[MS0] Al8SiCN4S2 [Amm2]: density of states within about 0.4 eV of the Fermi level = 0.098 states/eV per atom
[LAK] MoSi₂ [Pnma, #62]: density of states within about 0.4 eV of the Fermi level = 0.090 states/eV per atom
[DFT-PBEsol] Sr3LiPd3 [Cmcm], +1.8% shear strain between [010] and [100]: density of states within about 0.4 eV of the Fermi level = 0.421 states/eV per atom, energy relative to the unstrained cell = 0.586 meV/atom, shear stress = 0.426 GPa
[BLYP] Zr₂TiV₆Mn₃ [Immm, #71], -1% strain applied along the [001] axis: density of states within about 0.4 eV of the Fermi level = 1.054 states/eV per atom
[hybrid DFT (HSE06)] MgPd₄O₈ [R3̄m, #166]: density of states within about 0.4 eV of the Fermi level = 0.351 states/eV per atom
[DFT-PBEsol] ordered Ta₀.₅Nb₀.₅C [C2/m, #12], C2/m ordering: density of states within about 0.4 eV of the Fermi level = 0.335 states/eV per atom, energy relative to the Cm order = 0.650 meV/atom
[AM05] TiAg [Imma, #74]: density of states within about 0.4 eV of the Fermi level = 1.458 states/eV per atom, largest spin moment on one atom = 0.003 μB
[r2SCAN+SOC] Pd₂AlPb [P2₁/c, #14]: density of states within about 0.4 eV of the Fermi level = 0.324 states/eV per atom